Calculated properties

DFT (PBE) predicts that a sheet of HfZrS4 (+2.4% uniaxial strain along a shortest lattice vector) has a conduction band minimum below the vacuum level of 5.29 eV.